magnesium-doped ZrO2, antipolar orthorhombic phase (Pbca), 6.25% of cation sites doped, 3.12% of oxygen sites vacant as compensation, in-plane cell vectors of the polar phase's (111) plane scaled by +2% biaxial strain, own orientation of lowest energy, one special quasi-random Zr30Mg2O62 cell by r²SCAN+rVV10 → average effective coordination number of Mg 5.6, mean bond length around Mg 2.143 Å, average effective coordination number of Zr 6.6, mean bond length around Zr 2.154 Å, average effective coordination number of O 3.4, mean bond length around O 2.153 Å
polar orthorhombic (Pca21) HfO2 with Mg on 6.25% of the cation sites and compensating vacancies on 3.12% of the O sites, (001) film at -2% biaxial strain, one quasi-random Hf30Mg2O62 cell by r²SCAN+rVV10 → average effective coordination number of Mg 5.2, mean bond length around Mg 2.055 Å, average effective coordination number of Hf 6.7, mean bond length around Hf 2.110 Å, average effective coordination number of O 3.4, mean bond length around O 2.106 Å